With LAK on r²SCAN geometries, we obtain for an In atom (neighbours O at 2.10, 2.10, 2.11 and 2.15 Å; H at 1.85 Å; nearest metal Zn at 3.25 Å; 1.85 Å from the defect) at interstitial H (charge -1; as H on metal; nearest metals In at 1.9 Å, In at 2.1 Å, Ga at 3.1 Å, Zn at 3.3 Å and Zn at 3.5 Å) in low-density a-InGaZnO4 (ρ = 5.24 g/cm³) (remark: such values missed their lab check, which had only other elements; a learned potential made the glass; usually not the lowest form at this charge) an indium-115 quadrupolar coupling C_Q of 197 MHz and an EFG asymmetry parameter η of 0.26.
With transition-state theory on rev-vdW-DF2//r²SCAN+rVV10, we obtain for tricarbonyl(trimethylenemethane)ruthenium adsorbed on α-cristobalite SiO2(101) with 4.9 Si-H per nm² (1.63 nm² cell, gas at 10 Pa) (remark: not checked against measurements) a lg θeq for molecular adsorption at 250 °C, with no reactions considered of -10.4.